crystal	space group	system	theory	result
RbAg3S2	C2/m, No. 12	H(i)	the study of a defect (r2SCAN, against HSE06's band edges)	ΔEf of the defect at midgap under optimal growth conditions for its formation 1.04 eV
Ir3Si5	P21/c, No. 14	Ne(i)	the study of a defect (r2SCAN, against HSE06's band edges)	ΔEf of the defect at midgap under optimal growth conditions for its formation 4.41 eV; interstitial formation energy at mid-gap (elemental reference) 4.41 eV
CsBiHgSe3	Cmcm	interstitial Li	the study of a defect (r2SCAN+rVV10, against HSE06's band edges)	ΔEf of the defect at midgap under optimal growth conditions for its formation 0.35 eV; interstitial formation energy at mid-gap (elemental reference) -1.57 eV
AgCuGa2O4	P-6m2, No. 187	Fe(i)	the study of a defect (r2SCAN, against HSE06's band edges)	ΔEf of the defect at midgap under optimal growth conditions for its formation 4.29 eV; interstitial formation energy at mid-gap (elemental reference) 2.23 eV
ordered Cu2Hg0.6Zn0.4SnS4	C2, No. 5	Co(Cu)	the study of a defect (r2SCAN, against HSE06's band edges)	ΔEf of the defect at midgap under optimal growth conditions for its formation 0.20 eV
GeSe2	Fdd2	Ga on Ge's site	the study of a defect (r2SCAN+rVV10, against HSE06's band edges, with one trapped carrier's self-interaction removed)	ΔEf of the defect at midgap under optimal growth conditions for its formation 0.34 eV; defect formation energy E_f (most stable site, EF at mid-gap, growth conditions favoring the defect) 0.34 eV
ordered Mg0.25Cd0.25Zn0.5Se	I-42m, No. 121	P(i)	the study of a defect (r2SCAN+rVV10, against HSE06's band edges, with one trapped carrier's self-interaction removed)	ΔEf of the defect at midgap under optimal growth conditions for its formation 2.60 eV; interstitial formation energy at mid-gap (elemental reference) 2.60 eV
Cu2CdSnSe2S2	C2, No. 5	Si(i)	the study of a defect (r2SCAN, against HSE06's band edges)	ΔEf of the defect at midgap under optimal growth conditions for its formation 3.38 eV; interstitial formation energy at mid-gap (elemental reference) 2.28 eV
ordered Mg0.75Zn0.25Te	P-43m, No. 215	Na(Mg)	the study of a defect (r2SCAN+rVV10, against HSE06's band edges, with one trapped carrier's self-interaction removed)	ΔEf of the defect at midgap under optimal growth conditions for its formation 0.50 eV
MgHgZn2Se4	I-42m	interstitial Ni	the study of a defect (r2SCAN+rVV10, against HSE06's band edges)	ΔEf of the defect at midgap under optimal growth conditions for its formation 1.63 eV; interstitial formation energy at mid-gap (elemental reference) 1.34 eV
Ag2HgGeTe2S2	C2, No. 5	P(S)	the study of a defect (r2SCAN+rVV10, against HSE06's band edges)	ΔEf of the defect at midgap under optimal growth conditions for its formation 0.64 eV
SrCaMgP2	Cmc21, No. 36	Cu(i)	the study of a defect (r2SCAN+rVV10, against HSE06's band edges)	ΔEf of the defect at midgap under optimal growth conditions for its formation 0.65 eV; interstitial formation energy at mid-gap (elemental reference) 0.65 eV